amorphous LaAlO$_3$; r²SCAN on r²SCAN+rVV10 cells (remark: a learned potential made the glass); static dielectric constant: 16.14; electronic dielectric constant: 3.48
hydrogenated amorphous silicon carbide (SiC:H) with 42% H; r²SCAN on r²SCAN+rVV10 cells (remark: the glass is a bond-switching model); static dielectric constant: 5.76; electronic dielectric constant: 4.25
amorphous Ta2O5; r²SCAN on r²SCAN+rVV10 cells (remark: a learned potential made the glass); static dielectric constant: 22.33; electronic dielectric constant: 4.35